With r2SCAN meta-GGA, we obtain for Br4 Ca1 Eu4 F6 (P-3m1) a volume per atom of 23 Å^3/atom.
Calculations on Cu1 Hg3 La4 (P4/mmm) with r2SCAN meta-GGA yield a calculated electronic band gap of 0.0 eV.
Calculations on Ce4ZrO10 (R-3m) with r2SCAN meta-GGA yield a ρ of 6.96 g/cm3, an energy relative to competing phases of 29 meV per atom and an atomization energy per atom of 7.03 eV/atom.
With DFT (PBE), we obtain for B3 Be2 Ni2 (C2/c) an enthalpy of formation of -0.1 eV/atom.
Calculations on C9 Mo2 Ta3 Zr6 (I4/mmm) (spin polarisation off) with r2SCAN meta-GGA yield an enthalpy of formation of -0.8 eV/atom.
Calculations on Co5 Y1 (Imma) with r2SCAN meta-GGA yield an enthalpy of formation of -0.1 eV/atom.
Calculations on CoMnS2 (I-42d) with r2SCAN+rVV10 yield an enthalpy of formation of -0.8 eV/atom.
Calculations on Cd1 I6 Pb2 (P-3m1) with r2SCAN+rVV10 yield a magnetization M of 0.0 μB/atom.
Calculations on PdAl (P213) with derived from the RPA on formation and cohesion (on PBEsol's orbitals) yield a RPA heat of formation per unit mass of 1.363 kJ/g.
With r2SCAN+rVV10, we obtain for Cr2 O6 Po1 (C2/c) an enthalpy of formation of -1.8 eV/atom.
Calculations on Ba2SbCl (Pnma) with r2SCAN meta-GGA yield a volume per atom of 41 Å^3/atom.
With r2SCAN+rVV10, we obtain for Pt4 Rb1 Sb2 (Cmmm) a ρ of 11.34 g/cm3, an energy relative to competing phases of 15 meV per atom, an atomization energy per atom of 4.78 eV/atom and a density of states at the Fermi energy of 0.39 per eV per atom.
With r2SCAN meta-GGA, we obtain for Cu2 Te2 Tl1 (I4/mmm) a ρ of 7.79 g/cm3, an energy relative to competing phases of -36 meV per atom, an atomization energy per atom of 3.08 eV/atom and a density of states at the Fermi energy of 0.33 per eV per atom.
Calculations on Ba4Mn2Nb2O11 (Pm) with r2SCAN+U yield a ρ of 5.79 g/cm3 and an energy relative to competing phases of 87 meV per atom.
With r2SCAN meta-GGA, we obtain for MgAl3SiN5 (P1) a magnetization M of 0.0 μB/atom.
With DFT (PBE), we obtain for beta-ruthenium tetraphosphide (P-1) a magnetization M of 0.0 μB/atom.